Relaxed structures from a DFT study of Hf(NEtMe)4 adsorbed on Si0.5Ge0.5(100), with OH on each dimer's Si and H on its Ge, on alternate sides of the row

They can include metastable forms and reference structures, such as a clean host or a free molecule. Learned potentials proposed many of the starting structures, and made any amorphous part.

A slab (C12Ge56H80HfN4O8Si56), relaxed in r2SCAN+rVV10 with the first 64 atoms held:
217
Lattice="15.6507 0 0 0 15.6507 0 0 0 35" pbc="T T F"
H 3.106 1.932 5.044
H 12.511 1.949 5.015
H 0.802 1.977 5.049
H 4.72 1.985 5.044
H 7.021 1.953 5.046
H 8.6 1.961 5.017
H 10.97 1.971 5.021
H 14.876 1.952 5.017
H 0.786 5.855 5
H 3.148 5.877 5.029
H 4.722 5.863 5.037
H 7.016 5.871 5.036
H 8.607 5.855 5.006
H 10.966 5.875 5.018
H 12.543 5.861 5.042
H 14.841 5.87 5.036
H 0.775 9.786 5.017
H 3.144 9.796 5.021
H 4.685 9.774 5.015
H 7.051 9.777 5.017
H 8.627 9.803 5.049
H 10.931 9.757 5.044
H 12.545 9.81 5.044
H 14.847 9.778 5.046
H 0.782 13.68 5.006
H 3.14 13.701 5.018
H 4.718 13.687 5.042
H 7.015 13.696 5.036
H 8.612 13.68 5
H 10.973 13.703 5.029
H 12.547 13.688 5.037
H 14.841 13.697 5.036
Si 1.956 1.956 5.959
Si 5.869 1.956 5.959
Ge 9.782 1.956 5.959
Ge 13.694 1.956 5.959
Ge 1.956 5.869 5.959
Si 5.869 5.869 5.959
Ge 9.782 5.869 5.959
Si 13.694 5.869 5.959
Ge 1.956 9.782 5.959
Ge 5.869 9.782 5.959
Si 9.782 9.782 5.959
Si 13.694 9.782 5.959
Ge 1.956 13.694 5.959
Si 5.869 13.694 5.959
Ge 9.782 13.694 5.959
Si 13.694 13.694 5.959
Ge 1.956 0 7.343
Si 5.869 0 7.343
Si 9.782 0 7.343
Si 13.694 0 7.343
Si 1.956 3.913 7.343
Ge 5.869 3.913 7.343
Ge 9.782 3.913 7.343
Ge 13.694 3.913 7.343
Si 1.956 7.825 7.343
Si 5.869 7.825 7.343
Ge 9.782 7.825 7.343
Si 13.694 7.825 7.343
Ge 1.956 11.738 7.343
Ge 5.869 11.738 7.343
Si 9.782 11.738 7.343
Ge 13.694 11.738 7.343
Ge 7.825 0.005 8.72
Ge 0.025 3.927 8.746
Si 11.741 3.938 8.722
Si 3.888 3.963 8.708
Ge -0.001 7.822 8.723
Si 3.914 7.76 8.674
Si 11.764 7.789 8.694
Ge 7.849 11.743 8.738
Si 3.914 11.756 8.713
Si 11.716 11.777 8.705
Si 3.941 15.622 8.684
Si 11.737 15.594 8.673
Ge 7.822 3.959 8.787
Ge 7.797 7.797 8.767
Ge -0.001 11.774 8.782
Ge 15.62 15.628 8.757
Ge 11.756 1.931 9.994
Ge 3.933 1.953 9.993
Ge 3.933 9.747 9.984
Ge 11.763 9.77 10.002
Si 7.8 1.965 10.061
Si 15.626 1.962 10.062
Si 3.931 5.873 10.144
Si 7.811 9.786 10.066
Si 15.633 9.781 10.06
Si 11.755 13.694 10.119
Si 7.795 5.884 10.236
Ge 11.763 5.873 10.184
Ge 15.633 5.88 10.235
Ge 3.936 13.7 10.152
Ge 7.812 13.7 10.209
Si 15.626 13.709 10.203
Ge 1.944 1.929 11.377
Si 5.874 1.945 11.364
Ge 9.766 1.947 11.375
Si 13.698 1.977 11.368
Ge 1.951 9.756 11.372
Si 5.873 9.795 11.354
Ge 9.776 9.769 11.395
Si 13.712 9.751 11.366
Si 13.675 13.719 11.528
Ge 2.001 5.885 11.636
Si 5.843 5.895 11.579
Ge 9.762 5.894 11.65
Ge 1.94 13.736 11.607
Si 5.86 13.697 11.623
Ge 9.828 13.676 11.601
Si 13.688 5.871 11.672
Si 5.872 0.1 12.832
Si 13.726 0.091 12.779
Si 5.879 7.945 12.812
Si 5.859 11.639 12.824
Ge 13.666 11.668 12.808
Si 1.948 0.104 12.917
Ge 9.762 0.07 12.931
Ge 1.967 3.802 12.938
Ge 5.85 3.824 12.867
Si 13.663 3.801 12.881
Si 9.766 7.94 12.929
Si 13.726 7.938 12.886
Ge 1.998 11.653 12.889
Ge 9.81 3.803 12.957
Ge 1.934 7.934 13.001
Ge 9.812 11.64 12.974
Si 15.626 0.65 14.074
Ge 3.932 0.725 14.114
Si 7.771 0.661 14.124
Ge 11.814 0.669 14.09
Si 11.78 3.091 14.129
Ge 15.593 3.119 14.131
Si 3.935 3.184 14.141
Si 7.792 8.503 14.082
Ge 3.987 8.617 14.143
Ge 11.757 8.582 14.099
Ge 7.758 10.975 14.125
Ge 15.633 11.046 14.1
Si 3.977 11.075 14.102
Ge 7.802 3.125 14.171
Si 15.602 8.59 14.211
Si 11.804 11.024 14.158
H 11.889 0.147 15.537
H 3.983 0.164 15.549
H 15.623 11.683 15.498
H 15.567 3.628 15.588
H 7.757 3.656 15.616
O 7.776 7.838 15.613
H 4.081 8.09 15.592
H 11.779 8.109 15.573
H 7.661 11.513 15.562
O 4.081 11.747 15.619
O 7.776 15.647 15.644
O 15.625 15.639 15.599
O 4.06 3.807 15.676
H 12.727 5.952 15.684
O 12.019 11.556 15.698
O 11.761 3.374 15.759
O 15.638 8.075 15.771
H 11.522 4.259 16.045
H 6.902 7.637 15.963
H 14.769 15.598 16.035
H 3.253 11.83 16.099
H 6.919 15.542 16.064
H 3.264 3.769 16.214
H 11.783 10.938 16.439
H 10.454 5.813 16.463
H 15.079 8.507 16.475
H 9.663 10.838 16.613
C 13.055 6.081 16.731
H 13.962 6.681 16.686
H 9.792 9.092 16.706
H 13.321 5.091 17.125
H 13.89 11.026 17.244
C 9.812 10.002 17.314
C 10.8 5.935 17.51
N 12.019 6.719 17.526
H 15.614 10.742 17.458
H 9.279 7.439 17.825
H 7.727 9.735 17.768
H 11.016 4.925 17.897
N 11.14 10.121 17.928
C 14.628 10.563 17.903
H 0.012 6.591 18.059
N 14.39 9.128 18.058
H 10.943 12.217 18.144
C 9.661 6.542 18.307
C 8.646 9.993 18.296
H 8.833 5.835 18.372
Hf 12.405 8.527 18.36
H 0.776 8.881 18.484
C 11.244 11.341 18.733
H 8.5 10.971 18.755
C 15.458 8.572 18.905
H 14.62 11.091 18.87
C 15.437 7.059 19.017
H 12.278 11.511 19.041
H 8.805 9.262 19.093
H 9.974 6.785 19.325
H 14.47 6.69 19.371
H 10.624 11.307 19.635
H 0.54 6.734 19.736
H 15.403 9.022 19.909
H 11.978 6.156 20.335
N 12.35 8.197 20.356
H 13.067 10.155 20.658
C 12.136 6.948 21.072
C 12.714 9.295 21.236
H 10.044 7.273 21.549
H 13.053 6.682 21.623
H 13.532 9.006 21.911
H 11.88 9.648 21.855
C 10.967 6.977 22.052
H 10.817 5.989 22.492
H 11.143 7.678 22.869

A slab (C12Ge56H80HfN4O8Si56), relaxed in r2SCAN+rVV10 with the first 64 atoms held:
217
Lattice="15.6507 0 0 0 15.6507 0 0 0 35" pbc="T T F"
H 3.106 1.932 5.044
H 12.511 1.949 5.015
H 0.802 1.977 5.049
H 4.72 1.985 5.044
H 7.021 1.953 5.046
H 8.6 1.961 5.017
H 10.97 1.971 5.021
H 14.876 1.952 5.017
H 0.786 5.855 5
H 3.148 5.877 5.029
H 4.722 5.863 5.037
H 7.016 5.871 5.036
H 8.607 5.855 5.006
H 10.966 5.875 5.018
H 12.543 5.861 5.042
H 14.841 5.87 5.036
H 0.775 9.786 5.017
H 3.144 9.796 5.021
H 4.685 9.774 5.015
H 7.051 9.777 5.017
H 8.627 9.803 5.049
H 10.931 9.757 5.044
H 12.545 9.81 5.044
H 14.847 9.778 5.046
H 0.782 13.68 5.006
H 3.14 13.701 5.018
H 4.718 13.687 5.042
H 7.015 13.696 5.036
H 8.612 13.68 5
H 10.973 13.703 5.029
H 12.547 13.688 5.037
H 14.841 13.697 5.036
Si 1.956 1.956 5.959
Si 5.869 1.956 5.959
Ge 9.782 1.956 5.959
Ge 13.694 1.956 5.959
Ge 1.956 5.869 5.959
Si 5.869 5.869 5.959
Ge 9.782 5.869 5.959
Si 13.694 5.869 5.959
Ge 1.956 9.782 5.959
Ge 5.869 9.782 5.959
Si 9.782 9.782 5.959
Si 13.694 9.782 5.959
Ge 1.956 13.694 5.959
Si 5.869 13.694 5.959
Ge 9.782 13.694 5.959
Si 13.694 13.694 5.959
Ge 1.956 0 7.343
Si 5.869 0 7.343
Si 9.782 0 7.343
Si 13.694 0 7.343
Si 1.956 3.913 7.343
Ge 5.869 3.913 7.343
Ge 9.782 3.913 7.343
Ge 13.694 3.913 7.343
Si 1.956 7.825 7.343
Si 5.869 7.825 7.343
Ge 9.782 7.825 7.343
Si 13.694 7.825 7.343
Ge 1.956 11.738 7.343
Ge 5.869 11.738 7.343
Si 9.782 11.738 7.343
Ge 13.694 11.738 7.343
Ge 7.826 0.007 8.722
Ge 0.024 3.923 8.744
Si 11.74 3.934 8.72
Si 3.891 3.958 8.702
Ge 0 7.827 8.719
Si 3.913 7.76 8.67
Si 11.764 7.792 8.693
Ge 7.852 11.748 8.743
Si 3.914 11.759 8.711
Si 11.716 11.782 8.707
Si 3.939 15.619 8.685
Si 11.739 15.59 8.678
Ge 7.823 3.96 8.789
Ge 7.797 7.8 8.764
Ge 15.646 11.781 8.787
Ge 15.62 15.624 8.76
Ge 11.759 1.927 9.996
Ge 3.937 1.952 9.989
Ge 3.932 9.75 9.976
Ge 11.759 9.775 10
Si 7.807 1.966 10.066
Si 15.628 1.957 10.062
Si 3.938 5.867 10.131
Si 7.812 9.786 10.067
Si 15.63 9.784 10.059
Si 11.761 13.694 10.136
Si 7.795 5.888 10.231
Ge 11.755 5.871 10.174
Ge 15.636 5.882 10.222
Ge 3.927 13.698 10.157
Ge 7.819 13.708 10.219
Si 15.617 13.712 10.222
Si 5.869 9.788 11.347
Ge 1.949 1.926 11.372
Si 5.877 1.945 11.363
Ge 9.773 1.946 11.384
Si 13.701 1.967 11.371
Ge 1.952 9.771 11.364
Ge 9.776 9.768 11.4
Si 13.707 9.754 11.363
Ge 2.011 5.87 11.609
Si 5.843 5.896 11.573
Ge 9.757 5.909 11.645
Si 13.685 5.874 11.646
Ge 1.932 13.726 11.625
Si 5.857 13.699 11.618
Ge 9.837 13.691 11.623
Si 13.672 13.721 11.569
Si 5.871 0.101 12.83
Si 13.714 0.108 12.823
Si 13.688 3.811 12.848
Si 5.883 7.941 12.811
Si 5.843 11.637 12.804
Ge 13.671 11.645 12.834
Si 1.95 0.107 12.915
Ge 1.974 3.801 12.929
Ge 5.849 3.826 12.861
Ge 9.808 3.819 12.941
Ge 1.964 7.921 12.946
Si 9.775 7.945 12.94
Si 13.697 7.929 12.861
Ge 1.978 11.641 12.922
Ge 9.785 0.09 12.968
Ge 9.802 11.639 12.976
Ge 3.933 0.728 14.114
Si 7.769 0.669 14.123
Si 15.639 0.664 14.084
Ge 11.816 0.775 14.146
Ge 15.601 3.132 14.128
Si 3.937 3.187 14.14
Si 11.807 3.233 14.124
Si 7.795 8.507 14.082
Si 15.618 8.498 14.127
Ge 3.987 8.607 14.134
Ge 11.756 8.572 14.145
Ge 7.733 10.973 14.103
Ge 15.625 10.965 14.143
Si 3.977 11.065 14.102
Ge 7.804 3.132 14.163
Si 11.791 11.041 14.175
H 3.986 0.166 15.549
H 7.587 11.492 15.54
O 0.035 0.008 15.608
H 11.893 0.239 15.591
H 7.76 3.659 15.611
H 15.572 3.656 15.576
O 11.926 3.886 15.646
O 0.051 7.826 15.641
O 7.798 7.874 15.621
H 11.799 7.992 15.573
H 4.059 8.067 15.577
H 15.611 11.521 15.582
O 4.107 11.73 15.619
O 12.037 11.711 15.644
O 7.748 0.015 15.653
O 4.058 3.813 15.672
H 6.939 7.808 16.048
H 6.876 15.541 16.039
H 3.303 11.745 16.144
H 14.849 15.592 16.078
H 3.253 3.82 16.196
H 11.119 3.897 16.168
H 14.934 7.942 16.209
H 9.589 10.275 16.318
H 9.383 12.805 16.293
H 11.386 11.663 16.415
H 13.622 9.364 16.79
H 13.677 12.959 16.823
H 13.513 14.65 17.276
C 9.74 10.375 17.404
H 14.146 10.938 17.361
C 9.53 12.782 17.384
H 11.074 14.294 17.382
H 9.43 14.921 17.53
C 13.874 13.667 17.63
H 10.359 9.533 17.719
C 13.942 9.917 17.692
N 10.377 11.644 17.749
H 8.527 12.636 17.816
H 14.961 13.739 17.763
C 10.097 14.113 17.834
H 8.75 10.278 17.868
H 14.896 9.493 18.041
H 12.384 7.896 18.314
N 12.921 9.876 18.719
N 13.167 13.299 18.842
H 10.215 14.15 18.922
Hf 11.98 11.653 19.076
C 12.702 8.516 19.171
H 12.82 15.294 19.385
H 13.655 8.082 19.514
H 15.287 14.956 19.688
C 13.197 14.361 19.838
H 10.701 8.79 19.969
C 11.674 8.402 20.281
H 9.181 11.214 20.41
C 14.574 14.62 20.442
H 11.541 7.356 20.563
H 12.496 14.111 20.642
N 11.137 11.666 20.909
H 14.969 13.709 20.899
H 11.988 8.96 21.165
H 14.515 15.393 21.21
C 9.76 11.455 21.308
H 9.156 13.533 21.358
H 13.107 11.789 21.636
H 9.696 10.574 21.969
C 12.074 11.775 22.01
C 9.123 12.653 22.005
H 8.08 12.444 22.248
H 11.944 12.691 22.602
H 11.995 10.918 22.696
H 9.637 12.897 22.936

A slab (C12Ge56H80HfN4O8Si56), relaxed in r2SCAN+rVV10 with the first 64 atoms held:
217
Lattice="15.6507 0 0 0 15.6507 0 0 0 35" pbc="T T F"
H 3.106 1.932 5.044
H 12.511 1.949 5.015
H 0.802 1.977 5.049
H 4.72 1.985 5.044
H 7.021 1.953 5.046
H 8.6 1.961 5.017
H 10.97 1.971 5.021
H 14.876 1.952 5.017
H 0.786 5.855 5
H 3.148 5.877 5.029
H 4.722 5.863 5.037
H 7.016 5.871 5.036
H 8.607 5.855 5.006
H 10.966 5.875 5.018
H 12.543 5.861 5.042
H 14.841 5.87 5.036
H 0.775 9.786 5.017
H 3.144 9.796 5.021
H 4.685 9.774 5.015
H 7.051 9.777 5.017
H 8.627 9.803 5.049
H 10.931 9.757 5.044
H 12.545 9.81 5.044
H 14.847 9.778 5.046
H 0.782 13.68 5.006
H 3.14 13.701 5.018
H 4.718 13.687 5.042
H 7.015 13.696 5.036
H 8.612 13.68 5
H 10.973 13.703 5.029
H 12.547 13.688 5.037
H 14.841 13.697 5.036
Si 1.956 1.956 5.959
Si 5.869 1.956 5.959
Ge 9.782 1.956 5.959
Ge 13.694 1.956 5.959
Ge 1.956 5.869 5.959
Si 5.869 5.869 5.959
Ge 9.782 5.869 5.959
Si 13.694 5.869 5.959
Ge 1.956 9.782 5.959
Ge 5.869 9.782 5.959
Si 9.782 9.782 5.959
Si 13.694 9.782 5.959
Ge 1.956 13.694 5.959
Si 5.869 13.694 5.959
Ge 9.782 13.694 5.959
Si 13.694 13.694 5.959
Ge 1.956 0 7.343
Si 5.869 0 7.343
Si 9.782 0 7.343
Si 13.694 0 7.343
Si 1.956 3.913 7.343
Ge 5.869 3.913 7.343
Ge 9.782 3.913 7.343
Ge 13.694 3.913 7.343
Si 1.956 7.825 7.343
Si 5.869 7.825 7.343
Ge 9.782 7.825 7.343
Si 13.694 7.825 7.343
Ge 1.956 11.738 7.343
Ge 5.869 11.738 7.343
Si 9.782 11.738 7.343
Ge 13.694 11.738 7.343
Ge 7.825 0.007 8.719
Ge 0.025 3.924 8.745
Si 11.741 3.933 8.717
Si 3.891 3.957 8.702
Ge -0.001 7.833 8.726
Si 3.913 7.766 8.674
Si 11.767 7.791 8.691
Si 3.915 11.763 8.712
Ge 7.85 11.753 8.737
Si 11.719 11.78 8.708
Si 3.939 15.617 8.69
Si 11.741 15.588 8.678
Ge 7.821 3.955 8.784
Ge 7.795 7.795 8.756
Ge 15.644 11.78 8.791
Ge 15.619 15.622 8.766
Ge 11.761 1.927 9.992
Ge 3.934 1.951 9.993
Ge 3.933 9.76 9.982
Si 7.804 9.786 10.044
Ge 11.774 9.773 10.001
Si 7.804 1.963 10.062
Si 15.63 1.96 10.066
Si 3.938 5.867 10.128
Si 15.626 9.789 10.075
Si 11.767 13.691 10.137
Si 7.789 5.882 10.218
Ge 11.761 5.869 10.169
Ge 15.638 5.883 10.224
Ge 3.925 13.695 10.168
Ge 7.816 13.71 10.215
Si 15.616 13.709 10.234
Si 5.878 9.795 11.346
Ge 1.949 1.93 11.384
Si 5.877 1.941 11.362
Ge 9.773 1.943 11.375
Si 13.7 1.97 11.37
Ge 1.954 9.787 11.372
Ge 9.768 9.758 11.356
Si 13.707 9.752 11.395
Ge 2.015 5.874 11.609
Si 5.843 5.896 11.567
Ge 9.753 5.897 11.618
Si 13.687 5.875 11.648
Ge 1.93 13.722 11.644
Si 5.862 13.698 11.627
Ge 9.837 13.697 11.611
Si 13.67 13.712 11.587
Si 5.872 0.102 12.837
Si 13.711 0.113 12.821
Si 13.686 3.814 12.849
Si 5.882 7.943 12.8
Si 5.868 11.635 12.818
Si 1.949 0.109 12.928
Ge 1.978 3.81 12.94
Ge 5.849 3.826 12.854
Ge 9.804 3.818 12.927
Ge 1.957 7.93 12.935
Si 9.755 7.937 12.886
Si 13.702 7.915 12.888
Ge 9.797 11.625 12.923
Ge 13.678 11.641 12.886
Ge 9.784 0.092 12.962
Ge 1.977 11.64 12.957
Ge 3.934 0.731 14.122
Si 7.773 0.673 14.124
Si 15.631 0.67 14.087
Ge 11.813 0.779 14.143
Ge 15.599 3.138 14.129
Si 3.945 3.19 14.146
Si 11.797 3.238 14.116
Si 7.799 8.493 14.064
Ge 11.717 8.541 14.103
Ge 3.987 8.603 14.126
Ge 7.769 10.959 14.114
Si 11.75 11 14.144
Si 3.999 11.071 14.11
Ge 7.804 3.136 14.155
Si 15.629 8.471 14.168
Ge 15.632 10.942 14.195
H 11.654 7.978 15.527
O 15.644 0.022 15.617
H 3.99 0.172 15.557
H 11.884 0.242 15.587
H 7.767 3.671 15.601
H 15.562 3.656 15.58
O 11.882 3.896 15.642
O 0.145 7.768 15.631
O 7.819 7.834 15.591
H 4.084 8.022 15.553
H 7.729 11.484 15.561
H 15.596 11.495 15.634
O 4.193 11.781 15.597
O 7.779 0.026 15.652
O 4.092 3.812 15.676
O 11.853 11.614 15.685
H 6.966 7.757 16.026
H 11.046 3.96 16.112
H 6.921 15.577 16.074
H 14.794 15.632 16.065
H 3.281 3.929 16.18
H 11.035 11.63 16.19
H 3.472 11.672 16.226
H 15.171 7.826 16.422
H 13.22 6.594 16.455
H 13.383 9.236 16.548
H 1.811 6.569 16.679
H 2.121 10.404 16.886
H 2.331 8.68 17.046
H 1.76 4.867 17.113
C 2.119 5.859 17.45
H 14.997 5.157 17.481
H 3.216 5.837 17.47
C 13.428 6.643 17.534
H 4.494 9.796 17.464
C 13.597 9.062 17.612
C 2.337 9.608 17.626
H 13.379 4.502 17.715
N 14.282 7.791 17.838
C 14.04 5.328 17.977
H 12.451 6.784 18.022
H 14.211 9.9 17.951
H 12.635 9.1 18.142
C 3.723 9.798 18.237
H 0.704 11.598 18.428
N 1.256 9.567 18.593
N 1.534 6.189 18.735
H 3.804 10.742 18.78
H 3.928 8.985 18.936
Hf 0.333 7.812 19.035
H 14.209 5.309 19.06
H 3.71 4.428 19.207
C 0.967 10.852 19.194
H 1.229 4.202 19.339
C 1.707 5.124 19.713
H 1.811 11.257 19.77
H 0.121 10.768 19.881
C 3.16 4.816 20.065
H 3.674 5.715 20.414
H 13.251 7.55 20.361
H 1.165 5.399 20.625
H 3.208 4.063 20.854
N 15.254 7.837 20.936
H 2.312 7.502 21.17
C 13.854 7.648 21.266
H 1.977 9.232 21.323
C 1.872 8.266 21.82
H 13.457 8.495 21.844
H 13.7 6.742 21.872
C 0.416 7.961 22.132
H 0.353 7.033 22.725
H 2.465 8.289 22.736
H 0.011 8.757 22.777

A slab (C12Ge56H80HfN4O8Si56), relaxed in r2SCAN+rVV10 with the first 64 atoms held:
217
Lattice="15.6507 0 0 0 15.6507 0 0 0 35" pbc="T T F"
H 3.106 1.932 5.044
H 12.511 1.949 5.015
H 0.802 1.977 5.049
H 4.72 1.985 5.044
H 7.021 1.953 5.046
H 8.6 1.961 5.017
H 10.97 1.971 5.021
H 14.876 1.952 5.017
H 0.786 5.855 5
H 3.148 5.877 5.029
H 4.722 5.863 5.037
H 7.016 5.871 5.036
H 8.607 5.855 5.006
H 10.966 5.875 5.018
H 12.543 5.861 5.042
H 14.841 5.87 5.036
H 0.775 9.786 5.017
H 3.144 9.796 5.021
H 4.685 9.774 5.015
H 7.051 9.777 5.017
H 8.627 9.803 5.049
H 10.931 9.757 5.044
H 12.545 9.81 5.044
H 14.847 9.778 5.046
H 0.782 13.68 5.006
H 3.14 13.701 5.018
H 4.718 13.687 5.042
H 7.015 13.696 5.036
H 8.612 13.68 5
H 10.973 13.703 5.029
H 12.547 13.688 5.037
H 14.841 13.697 5.036
Si 1.956 1.956 5.959
Si 5.869 1.956 5.959
Ge 9.782 1.956 5.959
Ge 13.694 1.956 5.959
Ge 1.956 5.869 5.959
Si 5.869 5.869 5.959
Ge 9.782 5.869 5.959
Si 13.694 5.869 5.959
Ge 1.956 9.782 5.959
Ge 5.869 9.782 5.959
Si 9.782 9.782 5.959
Si 13.694 9.782 5.959
Ge 1.956 13.694 5.959
Si 5.869 13.694 5.959
Ge 9.782 13.694 5.959
Si 13.694 13.694 5.959
Ge 1.956 0 7.343
Si 5.869 0 7.343
Si 9.782 0 7.343
Si 13.694 0 7.343
Si 1.956 3.913 7.343
Ge 5.869 3.913 7.343
Ge 9.782 3.913 7.343
Ge 13.694 3.913 7.343
Si 1.956 7.825 7.343
Si 5.869 7.825 7.343
Ge 9.782 7.825 7.343
Si 13.694 7.825 7.343
Ge 1.956 11.738 7.343
Ge 5.869 11.738 7.343
Si 9.782 11.738 7.343
Ge 13.694 11.738 7.343
Ge 7.825 0.014 8.72
Ge 0.022 3.926 8.747
Si 11.742 3.939 8.726
Si 3.891 3.961 8.702
Si 3.913 7.763 8.674
Si 11.767 7.784 8.698
Ge 15.648 7.824 8.728
Ge 7.85 11.746 8.736
Si 3.916 11.764 8.706
Si 11.717 11.772 8.707
Si 3.941 15.624 8.683
Si 11.739 15.595 8.673
Ge 7.822 3.96 8.788
Ge 7.796 7.791 8.764
Ge 15.646 11.774 8.784
Ge 15.619 15.628 8.759
Ge 11.761 1.931 9.996
Ge 3.938 1.955 9.988
Ge 3.932 9.76 9.973
Ge 11.767 9.763 10.009
Si 7.808 1.972 10.069
Si 15.623 1.961 10.065
Si 3.932 5.868 10.136
Si 7.806 9.783 10.054
Si 15.624 9.783 10.069
Ge 3.936 13.701 10.148
Si 11.761 13.693 10.114
Si 7.802 5.881 10.24
Ge 11.766 5.871 10.199
Ge 15.626 5.878 10.24
Ge 7.808 13.707 10.199
Si 15.623 13.707 10.207
Si 5.869 9.806 11.343
Ge 1.949 1.935 11.367
Si 5.876 1.942 11.365
Ge 9.776 1.96 11.385
Si 13.697 1.972 11.377
Ge 9.766 9.744 11.382
Si 13.708 9.745 11.394
Ge 1.954 9.778 11.363
Si 13.672 13.716 11.538
Ge 2.005 5.867 11.623
Si 5.843 5.896 11.57
Ge 1.942 13.733 11.602
Si 5.86 13.706 11.619
Ge 9.827 13.699 11.579
Ge 9.764 5.892 11.668
Si 13.69 5.864 11.697
Si 5.87 0.101 12.842
Si 13.713 0.086 12.791
Si 5.873 7.953 12.79
Si 5.856 11.65 12.819
Ge 13.672 11.669 12.836
Si 1.958 0.105 12.89
Ge 9.76 0.078 12.931
Ge 1.97 3.791 12.947
Ge 5.841 3.826 12.86
Si 13.672 3.783 12.898
Ge 1.952 7.93 12.95
Si 13.718 7.933 12.927
Ge 9.8 11.645 12.907
Ge 1.997 11.663 12.906
Ge 9.851 3.805 12.986
Si 9.76 7.94 12.952
Si 15.639 0.611 14.056
Ge 3.925 0.714 14.117
Si 7.768 0.697 14.129
Ge 11.801 0.688 14.104
Ge 7.806 3.143 14.147
Ge 15.603 3.08 14.143
Si 3.938 3.171 14.147
Si 7.768 8.529 14.07
Ge 3.984 8.614 14.123
Ge 11.739 8.604 14.137
Ge 7.771 10.992 14.097
Ge 15.64 11.048 14.135
Si 3.983 11.072 14.104
Si 11.762 11.052 14.124
Si 11.817 3.131 14.224
Si 15.646 8.613 14.168
H 14.509 5.811 15.248
H 3.96 0.146 15.546
H 11.841 0.093 15.525
H 12.759 5.704 15.453
H 7.729 11.516 15.547
H 7.718 3.639 15.605
H 15.568 3.556 15.608
O 7.662 7.93 15.622
H 4.074 8.075 15.567
H 11.729 8.134 15.6
H 15.608 11.58 15.578
O 4.112 11.731 15.623
O 11.899 11.697 15.648
O 0.037 15.539 15.551
O 7.715 0.22 15.722
O 4.072 3.795 15.681
H 9.915 5.674 15.739
O 11.832 3.53 15.784
O 0.111 8.289 15.788
H 7.448 14.963 15.89
C 13.686 5.924 15.985
H 6.768 7.901 15.978
H 14.841 15.391 15.981
H 0.099 7.365 16.058
H 3.316 11.725 16.16
H 3.337 3.622 16.276
H 13.652 6.986 16.273
H 11.187 11.5 16.263
H 13.599 1.649 16.617
H 9.856 3.42 16.638
C 9.93 6.012 16.779
H 9.438 6.981 16.815
H 0.275 5.43 17.018
N 13.875 5.054 17.118
H 10.973 6.165 17.077
H 8.169 4.943 17.412
C 13.684 1.284 17.645
N 9.868 3.695 17.619
H 13.25 0.273 17.667
C 9.228 5.026 17.689
Hf 12.282 3.903 17.76
C 15.119 5.383 17.78
H 14.756 1.198 17.875
H 8.089 2.583 17.971
H 15.067 6.397 18.22
H 9.608 1.715 18.279
C 9.106 2.679 18.363
H 0.024 3.396 18.419
N 13.028 2.2 18.56
H 12.696 6.853 18.631
H 9.277 5.359 18.728
C 15.535 4.39 18.849
H 0.822 4.705 19.313
H 9.05 2.962 19.413
N 11.942 5.092 19.425
H 14.776 4.315 19.63
C 12.218 6.513 19.555
H 11.27 7.075 19.642
H 12.607 15.427 19.853
C 13.253 1.854 19.954
H 14.321 1.624 20.101
H 11.346 0.91 20.346
C 12.41 0.678 20.436
H 10.886 3.541 20.373
C 11.169 4.585 20.539
H 13.04 2.729 20.572
H 10.24 5.158 20.708
H 14.06 6.345 20.682
C 13.114 6.886 20.734
H 13.33 7.957 20.719
H 12.624 0.451 21.483
H 11.727 4.603 21.486
H 12.644 6.66 21.693
